[r2SCAN+rVV10] clean Ir(111), surface Ir atom (bonded to 9 Ir, and to O of the adsorbate; level with the adsorbate-free surface's top heavy atom) beside intact adsorbed MeOH, adsorbed at a surface density of 0.98 × 10¹⁴ per cm²: lower end of the Ir–Ir bond-length range = 2.69 Å, longest Ir-Ir bond distance = 2.73 Å, length of the Ir-O bond to the adsorbed species = 2.23 Å